Compound & Space group & Theory & Lowest optical phonon at the zone centre (negative if imaginary) [cm⁻¹] \\
\hline
Ce2O2S & P-3m1 & GGA-PBEsol & 110.4 \\